Simulation summary

## unsupported 10-cation-layer slab model of the rutile (P42/mnm) TiO2 (001) surface, 2×2 cell, with 4 HF taken up on each face per 84 Å² cell
one-shot HSE06 on r2SCAN+rVV10 orbitals and geometries results
remark: not checked against measurements
surface energy (mean of both faces, relative to the crystal and free HF at 0 K): -0.06 J/m2
energy change from the bare film (per HF taken up, negative if favorable): -1.803 eV

## a free-standing (100) film of 6 cation layers cut from antipolar orthorhombic (Pbca) ZrO2, indexed on a 10.1 × 5.3 × 5.1 Å cell, at -3% biaxial strain, bare
PBEsol on r2SCAN+rVV10 geometries results
remark: not checked against measurements; it may have no barrier to the lower form; only metastable
surface energy (mean of both faces, relative to the equally strained crystal): 1.83 J/m2
energy relative to the bulk monoclinic (P21/c) phase without strain: 583.6 meV per cation
magnitude of the difference between its faces' vacuum levels: 0.03 eV

## Ir (Fm-3m, no. 225), (5 3 -1) surface plane, unreconstructed, vicinal to (110)
RPBE on rescaled PBEsol geometries results
remark: not checked against measurements
surface energy: 2.70 J/m2

## slab model of the tetragonal HfO2 (112) surface (P42/nmc, free-standing, 8 cation layers), indexed on a 3.6 × 3.6 × 5.2 Å cell, with 3 × (O replaced by 2 F) on each face per 36 Å² cell
PBEsol on r2SCAN+rVV10 geometries results
remark: not checked against measurements; it may have no barrier to the lower form; only metastable
surface energy (mean of both faces, relative to the crystal and free HF and H2O at 0 K): -0.91 J/m2
energy relative to the bulk monoclinic (P21/c) phase and free HF and H2O at 0 K: -124.3 meV per cation
magnitude of the difference between its faces' vacuum levels: 0.04 eV

## a free-standing (010) film of 4 cation layers cut from antipolar orthorhombic (Pbca) Hf0.5Zr0.5O2, indexed on a 10.0 × 5.2 × 5.1 Å cell, Hf and Zr in alternate planes, bare
r2SCAN on r2SCAN+rVV10 geometries results
remark: not checked against measurements; it may have no barrier to the lower form; only metastable
surface energy (mean of both faces): 1.79 J/m2
energy relative to the bulk monoclinic (P21/c) phase: 749.0 meV per cation
magnitude of the difference between its faces' vacuum levels: 0.01 eV

## TiN (243) surface (Fm-3m, no. 225), unreconstructed, vicinal to Ti-ended (111), second lowest-energy edge termination in PBEsol at midway chemical potentials, whose least coordinated atom is Ti with 2 neighbours, stoichiometric
r2SCAN+rVV10 on rescaled PBEsol geometries results
remark: not checked against measurements; run without spin, though a magnetic state lies lower
surface energy (chemical potentials midway between the pure elements' limits): 4.40 J/m2

## NiSi2 (597) surface, fluorite structure, unreconstructed, terrace ending in a whole Si-Ni-Si layer, vicinal to (111), second lowest-energy edge termination in PBEsol at midway chemical potentials, whose least coordinated atom is Si with 5 neighbours, with 1 more Si atom per period than the crystal and its terraces would have
r2SCAN+rVV10 on rescaled PBEsol geometries results
remark: not checked against measurements
surface energy (chemical potentials midway between the pure elements' limits): 1.54 J/m2

## freestanding Al2O3 thin film with (001) surfaces and 6 cation layers derived from the bulk θ structure (C2/m), indexed on a 11.8 × 2.9 × 5.6 Å cell, at -2% biaxial strain, bare
HSE06 on r2SCAN+rVV10 geometries results
remark: not checked against measurements
surface energy (mean of both faces, relative to the equally strained crystal): 1.93 J/m2
energy relative to the bulk α (corundum, R-3c) phase without strain: 403.4 meV per cation

## a free-standing (101) film of 6 cation layers cut from rutile (P42/mnm) GeO2, 2×1 cell, with 1 × (O replaced by 2 F) on each face per 46 Å² cell
LDA on r2SCAN+rVV10 geometries results
remark: not checked against measurements
surface energy (mean of both faces, relative to the crystal and free HF and H2O at 0 K): 1.30 J/m2
energy relative to the bulk rutile (P42/mnm) phase and free HF and H2O at 0 K: 314.3 meV per cation
energy change from the bare film (per O replaced by 2 F, taking up HF and giving off H2O, negative if favorable): -1.850 eV
magnitude of the difference between its faces' vacuum levels: 0.00 eV

## free-standing wz-AlN(0001) (bulk space group P6_3mc, thickness of 2 cation layers), 2×2 cell, with 3 × (F⁻ added on the positive face and H⁺ added on the negative face) per 33 Å² cell
r2SCAN+rVV10 results
remark: not checked against measurements
surface energy (mean of both faces, relative to the crystal and free HF at 0 K): -0.04 J/m2
energy relative to the bulk wurtzite (P63mc) phase and free HF at 0 K: -21.1 meV per cation

## Pt (112) surface (Fm-3m, no. 225), unreconstructed, vicinal to (111)
LDA on rescaled PBEsol geometries results
remark: not checked against measurements
surface energy: 2.25 J/m2
experiment: Pt (Fm-3m): mean surface energy = 2.28 J/m² (solid at melting point)

## a free-standing (100) film of 6 cation layers cut from cubic (fluorite, Fm-3m) CeO2, at +2% biaxial strain, bare
HSE06 on r2SCAN+rVV10 geometries results
remark: not checked against measurements
surface energy (mean of both faces, relative to the equally strained crystal): 1.48 J/m2
energy relative to the bulk cubic (fluorite, Fm-3m) phase without strain: 536.9 meV per cation
energy of the equally strained crystal that it was cut from relative to the bulk cubic (fluorite, Fm-3m) phase without strain: 65.7 meV per cation
magnitude of the difference between its faces' vacuum levels: 0.00 eV

## a free-standing (110) film of 4 cation layers cut from rutile (P42/mnm) SnO2, 2×1 cell, with 1 × (O replaced by 2 F) on each face per 43 Å² cell
r2SCAN+rVV10 results
remark: not checked against measurements
surface energy (mean of both faces, relative to the crystal and free HF and H2O at 0 K): 0.69 J/m2
energy relative to the bulk rutile (P42/mnm) phase and free HF and H2O at 0 K: 232.4 meV per cation
energy change from the bare film (per O replaced by 2 F, taking up HF and giving off H2O, negative if favorable): -2.207 eV
magnitude of the difference between its faces' vacuum levels: 0.00 eV
change in ionisation energy from the bare film (from the bulk band edge, mean of both faces): 0.80 eV

## MoSi2, (3 3 -2) surface, C11b structure, unreconstructed, vicinal to (110), lowest-energy edge termination in PBEsol at midway chemical potentials, whose least coordinated atom is Si with 5 neighbours, with 1 more Si atom per period than the crystal and its terraces would have
PBEsol results
remark: not checked against measurements
surface energy (chemical potentials midway between the pure elements' limits): 2.45 J/m2

## Co (10-12) surface (P63/mmc, no. 194), unreconstructed, terrace ending in a close pair of planes, vicinal to (10-11), lowest-energy edge termination in PBEsol, whose least coordinated atom is Co with 7 neighbours
r2SCAN+rVV10 on rescaled PBEsol geometries results
remark: not checked against measurements
surface energy: 2.95 J/m2
experiment: Co (Fm-3m): mean surface energy = 1.95 J/m² (solid at melting point)